Simulation summary

formula, space group, case, theory, remark, result
GaAlAs₂ (space group P-4m2) in which Si replaces 6.25% of the Ga atoms (6.8×10²⁰ cm⁻³), -, "ordered alloy, neutral dopants in a periodic supercell, undoped r2SCAN lattice parameters, without SOC", HSE06 on r²SCAN geometries, not checked against measurements, "dopant scattering potential for electrons (rms matrix element times cell volume, between states 1.11 Å⁻¹ apart and 0.00 eV from the band edge) 110 eV Å³"
unsupported 6-cation-layer (001) slab cleaved from ferroelectric o-HfO₂ (Pca21), -, "polar axis c, 1×2 cell, 2 OH⁻ on the positive face and 2 H⁺ on the negative face, co-doped with 1 Nb for Hf and 1 N for O per 52 Å² cell, dopants in the outermost cation layer at the negative face", r²SCAN+rVV10, not checked against measurements, shortest distance from Nb to N 3.85 Å
"dimerized Si(100) (2×1) with a monolayer of F, one on each dimer atom", -, "Cl atom (bonded to Ta; Cl-Ta 2.23 Å) of intact adsorbed TaCl5, at a coverage of 0.85/nm²", r²SCAN ΔSCF on r²SCAN+rVV10 geometries, not checked against measurements, "initial-state part of the Cl 2p3/2 shift (relative to Cl bonded to Ta in gaseous TaCl5, a mean over 5 such atoms) 1.03 eV"
amorphous Al₂O₃ bearing 7.2 OH groups per square nanometer, -, "Hf atom (bonded to 4 O, and to 2 O of the surface) of intact adsorbed Hf(OtBu)4, at a coverage of 0.45/nm²", HSE06 ΔSCF on r²SCAN+rVV10 geometries, "not checked against measurements; one small patch, and a learned potential made the glass; the surface is metastable, as it has a lower form; partly dissociated, with a bond stretched by over 18%; a bond of the surface opens; less sure for a transition metal in a compound", core-level Hf 4f7/2 binding-energy shift (relative to Hf bonded to 4 O in gaseous Hf(OtBu)4) 0.51 eV
amorphous phase of In-Ga-Zn-O with 1:1:2 cation stoichiometry, -, "random atom, defect-free", r²SCAN ΔSCF, not checked against measurements; a learned potential made the glass, "core-level Ga 2p binding-energy shift (relative to its element's mean in the defect-free film, mean over 16 sites) -0.03 eV; core-level Ga 2p binding-energy shift (relative to its element's mean in the defect-free film, lowest of 16 sites) -0.41 eV; core-level Ga 2p binding-energy shift (relative to its element's mean in the defect-free film, highest of 16 sites) 0.42 eV; scatter (1σ) of the core-level Ga 2p binding-energy shift (over 16 sites) 0.23 eV; core-level Ga 2p binding-energy shift (relative to its element's mean in the defect-free film, mean over the 11 sites where it's bonded to 4 O) -0.06 eV; core-level Ga 2p binding-energy shift (relative to its element's mean in the defect-free film, mean over the 5 sites where it's bonded to 5 O) 0.03 eV"
hydroxylated hexagonal La₂O₃(0001) at a coverage of 10.0 OH per nm², -, "those unreacted O-H bonds that were held in place (10 per cell) around the step O-H* + SiMe3(NMe2) → O-SiMe3* + HNMe2, supercell cross-section 1.2 nm²", finite-field PBEsol, not checked against measurements; one of several forms of this termination; the product may have lower forms; each bond is taken as a local mode, "summed infrared intensity of their stretches (after the step, field normal to the surface) 55 km/mol"
amorphous Al₂O₃ film on amorphous SiO₂, -, Al atom (bonded to 5 O at 1.77 to 2.09 Å; 4.6 Å from the defect's centre; 1.8 Å into the amorphous Al2O3 from the interface) at interstitial H (charge +1; 0.1 Å into the amorphous Al2O3 from the interface) in a stack, PBEsol ΔSCF on HSE06 geometries, atoms' shifts narrowly missed their lab check; one small model of the interface; includes a wider rearrangement of the stack; the frozen core made Al's shifts 12% off in test molecules, core-level Al 2p binding-energy shift (relative to the same atom without the defect) 0.54 eV; initial-state part of the Al 2p shift (relative to the same atom without the defect) 0.61 eV; final-state (screening) part of the Al 2p shift (relative to the same atom without the defect) -0.07 eV
cubic GaAs, -, "S on the As site neighboring O on the As site, charge +1, spin 1/2, about Cs symmetry, nucleus: As with 4 Ga at 2.45 to 2.46 Å, 6.23 Å from the atom with the most spin, mean of 2 alike", DD-PBE0 on HSE06 geometries, this charge is never the stable one, net spin on the atom (in its Voronoi cell) 0.019 electrons
a-Si₃N₄ surface model with 4.3 NH₂ sites and 4.3 NH sites per nm², -, "etch step (*N)3SiF + HCl(g) → (*N)2SiClF + *NH (HCl breaking the Si-N back bond), cleavage of the 1.74 Å bond of the Si initially coordinated by F at 1.61 Å and N at 1.74, 1.74 and 1.75 Å, cell area 1.16 nm²", RPBE//r²SCAN+rVV10, "r2SCAN+rVV10 missed its lab check on barriers; a higher saddle may lie on the way; its edge-sharing tetrahedra may be unusually reactive; one patch of a glass that a learned potential made; one site of one small amorphous model; the saddle covers only a later part of the step; the surface is metastable, as it has a lower form", transition-state energy (relative to the separated reactants) 1.78 eV
OH-terminated α-cristobalite SiO₂(101) bearing 4.9 single Si–OH groups per square nanometer, -, "C atom (in C5H7CuO2; bonded to H and 2 C) of the adsorbed product of the step O-H* + Cu(acac)2 → O-Cu(acac)* + Hacac, at a coverage of 0.61/nm²", r²SCAN+rVV10, the product may have lower forms, bond length C-H 1.08 Å; shortest bond length C-C 1.39 Å; longest bond length C-C 1.40 Å; height above the adsorbate-free surface's top heavy atom 2.8 Å
monoclinic HfO2, P21/c, "Ca on Hf's site next to interstitial H, net spin 1 μB at charge 0 and 0 μB at charge -1", HSE, one charge is never the lowest (negative U), mass-weighted displacement ΔQ between the charge states (0/-1) 3.39 amu^½ Å; largest displacement of an atom between the charge states (0/-1) 0.28 Å
amorphous indium zinc oxide with an atomic In:Zn ratio of 1:2, -, "Zn atom (bonded to 5 O; 3.22 Å from the defect) at an O vacancy (charge 0; the missing O was bonded to 2 In and 2 Zn; nearest metals In at 1.7 Å, Zn at 2.1 Å, Zn at 2.4 Å, In at 2.6 Å and Zn at 3.2 Å)", LAK on r²SCAN geometries, such values missed their lab check; a learned potential made the glass; it may ionize in a larger cell, quadrupole coupling C_Q of ⁶⁷Zn 30.3 MHz